DFT results

Conduction electrons in Be1 H4 Li2 (P2<sub>1</sub>/c) was studied in r²SCAN + SOC, where its Seebeck coefficient at 900 K (doping 1e+18 per cm³) equals -610 μV/K, its Seebeck coefficient at 900 K (doping 1e+19 per cm³) equals -413 μV/K, its Seebeck coefficient at 900 K (doping 1e+20 per cm³) equals -224 μV/K and its Seebeck coefficient at 900 K (doping 1e+21 per cm³) equals -79 μV/K.

Within HSE06 + SOC, p-type transport in Ba2 O6 Sr1 W1 (C2/m) is found to have a Seebeck coefficient at 900 K (doping 1e+18 per cm³) of 847 μV/K, a Seebeck coefficient at 900 K (doping 1e+19 per cm³) of 649 μV/K, a Seebeck coefficient at 900 K (doping 1e+20 per cm³) of 451 μV/K and a Seebeck coefficient at 900 K (doping 1e+21 per cm³) of 257 μV/K.

Conduction electrons in B2 Mg3 O8 Pt1 (C2/m) was studied in HSE06 + SOC (remark: The electrons are so heavy that they may hop rather than move in bands, which the calculation assumes), where its Seebeck coefficient at 900 K (doping 1e+18 per cm³) equals -848 μV/K, its Seebeck coefficient at 900 K (doping 1e+19 per cm³) equals -650 μV/K, its Seebeck coefficient at 900 K (doping 1e+20 per cm³) equals -451 μV/K and its Seebeck coefficient at 900 K (doping 1e+21 per cm³) equals -250 μV/K.

Electrons in TlHPO3 (P21/c) was studied in r²SCAN + SOC, where its Seebeck coefficient at 900 K (doping 1e+18 per cm³) equals -720 μV/K, its Seebeck coefficient at 900 K (doping 1e+19 per cm³) equals -522 μV/K, its Seebeck coefficient at 900 K (doping 1e+20 per cm³) equals -325 μV/K and its Seebeck coefficient at 900 K (doping 1e+21 per cm³) equals -140 μV/K.

Within HSE06 + SOC, conduction electrons in β-MgSO<sub>4</sub> is found to have a Seebeck coefficient at 900 K (doping 1e+18 per cm³) of -548 μV/K, a Seebeck coefficient at 900 K (doping 1e+19 per cm³) of -351 μV/K and a Seebeck coefficient at 900 K (doping 1e+20 per cm³) of -167 μV/K.

P-type transport in Mo1 O3 (Cmcm) was studied in HSE06 + SOC, where its Seebeck coefficient at 900 K (doping 1e+18 per cm³) equals 818 μV/K, its Seebeck coefficient at 900 K (doping 1e+19 per cm³) equals 619 μV/K, its Seebeck coefficient at 900 K (doping 1e+20 per cm³) equals 421 μV/K and its Seebeck coefficient at 900 K (doping 1e+21 per cm³) equals 223 μV/K.

Within HSE06 + SOC, conduction electrons in O5 P1 Ta1 (P4/n) is found to have a Seebeck coefficient at 900 K (doping 1e+18 per cm³) of -816 μV/K, a Seebeck coefficient at 900 K (doping 1e+19 per cm³) of -618 μV/K, a Seebeck coefficient at 900 K (doping 1e+20 per cm³) of -420 μV/K and a Seebeck coefficient at 900 K (doping 1e+21 per cm³) of -229 μV/K.

P-type transport in As2 Cd1 (I4<sub>1</sub>22) was studied in r²SCAN + SOC (remark: The undoped crystal's own electrons and holes change the coefficient by 10 μV/K or more up to 10¹⁸ per cm³ at 600 K and up to 10¹⁹ at 900 K, and the second set's often at heavier doping and lower temperature too. Those values, of which some even have their sign reversed, hang on the gap, and on giving electrons and holes the same relaxation time. r2SCAN usually makes a gap too narrow. HSE06 gives these bands a gap of 0.93 eV), where its Seebeck coefficient at 900 K (doping 1e+18 per cm³) equals -36 μV/K, its Seebeck coefficient at 900 K (doping 1e+19 per cm³) equals 444 μV/K, its Seebeck coefficient at 900 K (doping 1e+20 per cm³) equals 293 μV/K and its Seebeck coefficient at 900 K (doping 1e+21 per cm³) equals 116 μV/K.

Electrons in Al2Se2S (Imm2) was studied in HSE06 + SOC, where its Seebeck coefficient at 900 K (doping 1e+18 per cm³) equals -604 μV/K, its Seebeck coefficient at 900 K (doping 1e+19 per cm³) equals -408 μV/K, its Seebeck coefficient at 900 K (doping 1e+20 per cm³) equals -226 μV/K and its Seebeck coefficient at 900 K (doping 1e+21 per cm³) equals -89 μV/K.

P-type transport in Ag2 Cu1 Te4 V1 (P-42m) was studied in r²SCAN + SOC (remark: The undoped crystal's own electrons and holes change the coefficient by 10 μV/K or more up to 10¹⁸ per cm³ at 600 K and up to 10¹⁹ at 900 K, and the second set's often at heavier doping and lower temperature too. Those values hang on the gap, and on giving electrons and holes the same relaxation time. r2SCAN usually makes a gap too narrow), where its Seebeck coefficient at 900 K (doping 1e+18 per cm³) equals 288 μV/K, its Seebeck coefficient at 900 K (doping 1e+19 per cm³) equals 322 μV/K, its Seebeck coefficient at 900 K (doping 1e+20 per cm³) equals 256 μV/K and its Seebeck coefficient at 900 K (doping 1e+21 per cm³) equals 104 μV/K.

Conduction electrons in Ga4 O7 Sn1 (Pmn2<sub>1</sub>) was studied in HSE06 + SOC, where its Seebeck coefficient at 900 K (doping 1e+18 per cm³) equals -605 μV/K, its Seebeck coefficient at 900 K (doping 1e+19 per cm³) equals -408 μV/K, its Seebeck coefficient at 900 K (doping 1e+20 per cm³) equals -218 μV/K and its Seebeck coefficient at 900 K (doping 1e+21 per cm³) equals -80 μV/K.

Within r²SCAN + SOC, electrons in NaCdAs (Pnma) (remark: The undoped crystal's own electrons and holes change the coefficient by 10 μV/K or more up to 10¹⁸ per cm³ at 600 K and up to 10¹⁹ at 900 K, and the second set's often at heavier doping and lower temperature too. Those values hang on the gap, and on giving electrons and holes the same relaxation time. r2SCAN can close a real gap. HSE06 gives these bands a gap of 0.14 eV) is found to have a Seebeck coefficient at 900 K (doping 1e+18 per cm³) of -87 μV/K and a Seebeck coefficient at 900 K (doping 1e+19 per cm³) of -102 μV/K.

Within r²SCAN + SOC, electrons in Nb3TeCl7 (P-3m1) (remark: The undoped crystal's own electrons and holes change the coefficient by 10 μV/K or more up to 10¹⁸ per cm³ at 600 K and up to 10¹⁹ at 900 K, and the second set's often at heavier doping and lower temperature too. Those values hang on the gap, and on giving electrons and holes the same relaxation time. r2SCAN usually makes a gap too narrow. HSE06 gives these bands a gap of 1.57 eV; The electrons are so heavy that they may hop rather than move in bands, which the calculation assumes) is found to have a Seebeck coefficient at 900 K (doping 1e+18 per cm³) of -183 μV/K, a Seebeck coefficient at 900 K (doping 1e+19 per cm³) of -358 μV/K, a Seebeck coefficient at 900 K (doping 1e+20 per cm³) of -383 μV/K and a Seebeck coefficient at 900 K (doping 1e+21 per cm³) of -183 μV/K.

P-type transport in Al1 Au1 Te1 (C2/m) was studied in HSE06 + SOC, where its Seebeck coefficient at 900 K (doping 1e+18 per cm³) equals -16 μV/K, its Seebeck coefficient at 900 K (doping 1e+19 per cm³) equals -15 μV/K, its Seebeck coefficient at 900 K (doping 1e+20 per cm³) equals -3 μV/K and its Seebeck coefficient at 900 K (doping 1e+21 per cm³) equals 47 μV/K.

Within r²SCAN + SOC, p-type transport in Cd1 O2 Zn1 (P-4m2) (remark: The undoped crystal's own electrons and holes change the coefficient by 10 μV/K or more up to 10¹⁹ per cm³ at 600 K and up to 10²⁰ at 900 K, and the second set's often at heavier doping and lower temperature too. Those values, of which some even have their sign reversed, hang on the gap, and on giving electrons and holes the same relaxation time. r2SCAN usually makes a gap too narrow. HSE06 gives these bands a gap of 1.44 eV) is found to have a Seebeck coefficient at 900 K (doping 1e+18 per cm³) of -151 μV/K, a Seebeck coefficient at 900 K (doping 1e+19 per cm³) of -31 μV/K, a Seebeck coefficient at 900 K (doping 1e+20 per cm³) of 376 μV/K and a Seebeck coefficient at 900 K (doping 1e+21 per cm³) of 228 μV/K.

Within HSE06 + SOC, p-type transport in B7 Mg1 (Imma) is found to have a Seebeck coefficient at 900 K (doping 1e+18 per cm³) of 750 μV/K, a Seebeck coefficient at 900 K (doping 1e+19 per cm³) of 552 μV/K, a Seebeck coefficient at 900 K (doping 1e+20 per cm³) of 354 μV/K and a Seebeck coefficient at 900 K (doping 1e+21 per cm³) of 164 μV/K.

P-type transport in Li8 O6 Sn1 (R-3) was studied in r²SCAN + SOC, where its Seebeck coefficient at 900 K (doping 1e+18 per cm³) equals 899 μV/K, its Seebeck coefficient at 900 K (doping 1e+19 per cm³) equals 701 μV/K, its Seebeck coefficient at 900 K (doping 1e+20 per cm³) equals 503 μV/K and its Seebeck coefficient at 900 K (doping 1e+21 per cm³) equals 305 μV/K.

Holes in Ba2Ta2O7 (C2/m) was studied in HSE06 + SOC, where its Seebeck coefficient at 900 K (doping 1e+18 per cm³) equals 829 μV/K, its Seebeck coefficient at 900 K (doping 1e+19 per cm³) equals 631 μV/K, its Seebeck coefficient at 900 K (doping 1e+20 per cm³) equals 433 μV/K and its Seebeck coefficient at 900 K (doping 1e+21 per cm³) equals 237 μV/K.

Within r²SCAN + SOC, p-type transport in Cl1 F1 Yb1 (P4/nmm) (remark: The undoped crystal's own electrons and holes change the coefficient by 10 μV/K or more up to 10¹⁹ per cm³ at 300 K, up to 10²¹ at 600 K and up to 10²¹ at 900 K, and the second set's often at heavier doping and lower temperature too. Those values, of which some even have their sign reversed, hang on the gap, and on giving electrons and holes the same relaxation time. r2SCAN usually makes a gap too narrow. HSE06 gives these bands a gap of 2.61 eV; The holes are so heavy that they may hop rather than move in bands, which the calculation assumes) is found to have a Seebeck coefficient at 900 K (doping 1e+18 per cm³) of -227 μV/K, a Seebeck coefficient at 900 K (doping 1e+19 per cm³) of -230 μV/K, a Seebeck coefficient at 900 K (doping 1e+20 per cm³) of -261 μV/K and a Seebeck coefficient at 900 K (doping 1e+21 per cm³) of -327 μV/K.

Within HSE06 + SOC, electrons in Ga2MoO6 (P42/mnm) is found to have a Seebeck coefficient at 900 K (doping 1e+18 per cm³) of -619 μV/K, a Seebeck coefficient at 900 K (doping 1e+19 per cm³) of -421 μV/K, a Seebeck coefficient at 900 K (doping 1e+20 per cm³) of -231 μV/K and a Seebeck coefficient at 900 K (doping 1e+21 per cm³) of -87 μV/K.

Holes in 3R-MoTe2 (R3m) was studied in HSE06 + SOC, where its Seebeck coefficient at 900 K (doping 1e+18 per cm³) equals 610 μV/K, its Seebeck coefficient at 900 K (doping 1e+19 per cm³) equals 526 μV/K, its Seebeck coefficient at 900 K (doping 1e+20 per cm³) equals 332 μV/K and its Seebeck coefficient at 900 K (doping 1e+21 per cm³) equals 155 μV/K.

Conduction electrons in chalcopyrite InGaP<sub>2</sub> (I-42d) was studied in r²SCAN + SOC, where its Seebeck coefficient at 900 K (doping 1e+18 per cm³) equals -502 μV/K, its Seebeck coefficient at 900 K (doping 1e+19 per cm³) equals -332 μV/K, its Seebeck coefficient at 900 K (doping 1e+20 per cm³) equals -236 μV/K and its Seebeck coefficient at 900 K (doping 1e+21 per cm³) equals -125 μV/K.

P-type transport in 2H-MoSe<sub>2</sub> (P6<sub>3</sub>/mmc) was studied in r²SCAN + SOC (remark: The undoped crystal's own electrons and holes change the coefficient by 10 μV/K or more up to 10¹⁸ per cm³ at 900 K, and the second set's often at heavier doping and lower temperature too. Those values hang on the gap, and on giving electrons and holes the same relaxation time. r2SCAN usually makes a gap too narrow. HSE06 gives these bands a gap of 1.46 eV), where its Seebeck coefficient at 900 K (doping 1e+18 per cm³) equals 502 μV/K, its Seebeck coefficient at 900 K (doping 1e+19 per cm³) equals 451 μV/K, its Seebeck coefficient at 900 K (doping 1e+20 per cm³) equals 262 μV/K and its Seebeck coefficient at 900 K (doping 1e+21 per cm³) equals 124 μV/K.

Conduction electrons in Bi1 Lu1 O4 (C2/c) was studied in HSE06 + SOC, where its Seebeck coefficient at 900 K (doping 1e+18 per cm³) equals -500 μV/K, its Seebeck coefficient at 900 K (doping 1e+19 per cm³) equals -304 μV/K and its Seebeck coefficient at 900 K (doping 1e+20 per cm³) equals -131 μV/K.